compound, space group, system, theory, remark, isotropic ¹¹⁹Sn hyperfine coupling constant A_iso [MHz], anisotropic ¹¹⁹Sn hyperfine coupling constant b (A∥ = a + 2b) [MHz]
bixbyite In2O3, -, "pair made of a Mg atom occupying an In lattice site and a Sn atom occupying an In lattice site (MgIn–SnIn), charge +1, spin 1/2, on the In site with 6 O at a mean 2.18 Å and the In site with 6 O at a mean 2.19 Å, about C1 symmetry, nucleus: Sn with 6 O at 2.06 to 2.10 Å, part of the defect, 5.13 Å from the atom with the most spin", r²SCAN on HSE06 geometries, the isotropic part lacks core polarization, 5.61, -0.29
rutile O2Sn, P4_2/mnm, "Ag atom occupying a Sn lattice site (AgSn), charge -1, spin 1, about D2h symmetry, nucleus: Sn with 6 O at 2.02 to 2.08 Å, 3.72 Å from the atom with the most spin, mean of 4 alike", PBEsol on HSE06 geometries, the isotropic part lacks core polarization, -103, -3.10